Simulation summary

| Crystal | Case | Theory | Remark | Result |
|---|---|---|---|---|
| SiO$_{2}$(101) (α-cristobalite, 4.9 single silanols/nm²) | band of the Si-O stretch of OH bonded to Si (mixed with the bend of OH bonded to Si; motion of the slab's own bonds; the lower in wavenumber of 2 such; 2 modes per cell) at the reacting site before the step O-MoCl4* + BEt3 → O-MoEtCl3* + BEt2Cl (earlier: MoCl5 binds at O-H and loses Cl as HCl), 1.6 nm² cell | rev-vdW-DF2 | not checked against measurements | infrared intensity per cell for polarization perpendicular to the surface 18 km/mol |
| otherwise H-saturated Si(110) surface | band of the bend of SiH bonded to Ge and two Si (2 modes per cell) at the reacting site after the step SiH3CH3(g) → SiH2CH3* + H* (at two bonded surface atoms (bare Ge and bare Ge)), 1.3 nm² cell | GGA-PBEsol | not checked against measurements; the product may have lower forms | infrared intensity per cell for polarization perpendicular to the surface 1.3 km/mol |
| clean (111) surface of rhodium | band of the symmetric N-C stretch of CH3 bonded to N (one mode per cell) at the reacting site before the step NMe2* + H* → HNMe2 (earlier: HNMe2 dissociates at a bond to H), 1.0 nm² cell | GGA-PBEsol | not checked against measurements | infrared intensity per cell for polarization perpendicular to the surface 3.6 km/mol |
| clean (111) surface of iridium | band of the antisymmetric C-H stretch of CH3 bonded to Si (6 modes per cell) at the reacting site before the step SiMe3* → SiMe2* + Me* (earlier: SiMe3(NMe2) dissociates at its bond to NMe2), 1.0 nm² cell | r2SCAN+rVV10 | not checked against measurements | infrared intensity per cell for polarization perpendicular to the surface 24 km/mol |
| GaN(0001) with 0.75 ML OH and 0.25 ML H$_{2}$O on the top-layer Ga atoms | band of the Ga-O stretch of OH2 bonded to Ga (mixed with the torsion of OH bonded to Ga; 4 modes per cell), 1.0 nm² cell | rev-vdW-DF2 | not checked against measurements; the slab has an unscreened polarization field | infrared intensity per cell for polarization perpendicular to the surface 14 km/mol |
| hydroxylated (001) face of monoclinic-phase HfO$_{2}$ with bridge-bonded OH at an areal density of 7.6 nm⁻² | band of the bend of OH bonded to two Hf (mixed with the antisymmetric Hf-O stretch of O bonded to three Hf; the 4th highest in wavenumber of 4 such; one mode per cell) at the reacting site before the step O-H* + (O)2HfCl2* → (O)3HfCl* + HCl (earlier: HfCl4 binds at O-H and loses Cl as HCl, then the grafted group loses Cl as HCl to another O-H; one surface proton had also moved), 1.1 nm² cell | rev-vdW-DF2 | not checked against measurements; less sure, as it couples to atoms that were held | infrared intensity per cell for polarization perpendicular to the surface 11 km/mol |
| clean (110) surface of molybdenum | band of the antisymmetric C-H stretch of CH3 bonded to C (4 modes per cell) at the reacting site after the step Ru(dmbd)(CO)3 → Ru(dmbd)(CO)2* + CO* (dmbd = 2,3-dimethylbutadiene), 1.1 nm² cell | rev-vdW-DF2 | not checked against measurements; the product may have lower forms | infrared intensity per cell for polarization perpendicular to the surface 8.7 km/mol |
| hydroxylated α-Al$_{2}$O$_{3}$(0001) surface with 15.3 bridging OH groups per nm² | band of the Al-O stretch of OH bonded to two Al (mixed with the symmetric Mo-F stretch of F bonded to Mo; 3 modes per cell) at the reacting site after the step O-H* + MoF6 → O-MoF5* + HF, 1.4 nm² cell | GGA-PBEsol | not checked against measurements; the product may have lower forms; less sure, as it couples to atoms that were held | infrared intensity per cell for polarization perpendicular to the surface 33 km/mol |
| clean (111) surface of copper | band of the bend of CH bonded to two C (the 3rd highest in wavenumber of 8 such; 2 modes per cell) at the reacting site after the step aniline → NHPh* + H* (aniline dissociates at a bond to H), 0.9 nm² cell | rev-vdW-DF2 | not checked against measurements; the product may have lower forms | infrared intensity per cell for polarization perpendicular to the surface 0.8 km/mol |
| β-Si$_{3}$N$_{4}$(0001) covered with NH$_{2}$ (6.0 nm⁻²) and NH (6.0 nm⁻²) | band of the Si-N stretch of NH bonded to Hf and Si (one mode per cell) at the reacting site after the step N-H* + Hf(NMe2)4 → N-Hf(NMe2)3* + HNMe2, 1.5 nm² cell | GGA-PBEsol | not checked against measurements; the product may have lower forms | infrared intensity per cell for polarization perpendicular to the surface 82 km/mol |
| (2×2)-O/Ru(0001), 0.25 ML in hcp hollow sites | band of the antisymmetric C-H stretch of CH3 bonded to N (the higher in wavenumber of 2 such; 9 modes per cell) at the reacting site after the step Ti(NMe2)4 → Ti(NMe2)3* + NMe2*, 1.0 nm² cell | r2SCAN+rVV10 | not checked against measurements; the product may have lower forms | infrared intensity per cell for polarization perpendicular to the surface 18 km/mol |
| diamond(111), with one H on each top C atom | band of the antisymmetric deformation of CH3 bonded to N (mixed with the umbrella of CH3 bonded to N; 12 modes per cell) at the reacting site after the step C-H* + Hf(NMe2)4 → C-Hf(NMe2)3* + HNMe2, 0.9 nm² cell | GGA-PBEsol | not checked against measurements; the product may have lower forms; rough, from few k-points | I$_{IR}$ per cell (in-plane, x + y) 71 km/mol |
| Si0.5Ge0.5(100)-(2×1), with one H on each dimer atom | band of the antisymmetric deformation of CH3 bonded to Si (6 modes per cell) at the reacting site after the step Si-H* + SiMe3(NMe2) → Si-SiMe3* + HNMe2, 1.2 nm² cell | GGA-PBEsol | not checked against measurements; one random arrangement of the alloy; the product may have lower forms | infrared intensity per cell for polarization perpendicular to the surface 6.4 km/mol |
| clean Ge(001)-2×1 | band of the antisymmetric deformation of CH3 bonded to Si (2 modes per cell) at the reacting site after the step SiH3CH3(g) → SiH2CH3* + H* (at the two atoms of one dimer (bare Ge and bare Ge)), 2.6 nm² cell | GGA-PBEsol | not checked against measurements; the product may have lower forms; rough, from few k-points | I$_{IR}$ per cell (in-plane, x + y) 40 km/mol |
| clean (110) surface of tungsten | band of the bend of NH bonded to C and two W (mixed with the bend of CH bonded to two C and W; the lower in wavenumber of 2 such; 2 modes per cell) at the reacting site after the step aniline → NHPh* + H* (aniline dissociates at a bond to H), 1.1 nm² cell | rev-vdW-DF2 | not checked against measurements; the product may have lower forms | infrared intensity per cell for polarization perpendicular to the surface 0.9 km/mol |
| InGaZnO$_{4}$ (amorphous, surface OH: 6.9 nm⁻²) | band of the Al-O stretch of O bonded to Al, Ga and Zn (mixed with the skeletal bend at Ga bonded to five O; one mode per cell) at the reacting site before the step O-AlMe(OiPr)* + H2O → O-Al(OH)(OiPr)* + CH4 (earlier: AlMe2(OiPr) monomer binds at O-H and loses Me as CH4), 1.2 nm² cell | rev-vdW-DF2 | not checked against measurements; one small patch, and a learned potential made the glass | infrared intensity per cell for polarization perpendicular to the surface 61 km/mol |